Crystal  Symmetry  System  Method  Remark  Result
C  Fd-3m, #227  substitutional Na, charge 0, spin 3/2, about Td symmetry, nucleus: C with 4 C at 1.54 to 1.55 Å, 2.54 Å from the atom with the most spin, mean of 12 alike  DD-PBE0 on HSE06 geometries  -  ¹³C isotropic hyperfine parameter a_iso 3.56 MHz; dipolar part of the ¹³C hyperfine interaction, (A∥ − A_iso)/2 -0.43 MHz; net spin within the atom's Voronoi cell 0.014 electrons
4H-SiC  P63mc  Tc on Si's site, 4H polytype, charge +1, spin 1, on the quasi-cubic site of Si, about C3v symmetry, nucleus: C with 4 Si at 1.87 to 1.89 Å, 4.38 Å from the atom with the most spin, mean of 6 alike  r2SCAN on HSE06 geometries  in a test radical the isotropic part was over 25% off the all-electron value  ¹³C isotropic hyperfine parameter a_iso 1.23 MHz; dipolar part of the ¹³C hyperfine interaction, (A∥ − A_iso)/2 0.39 MHz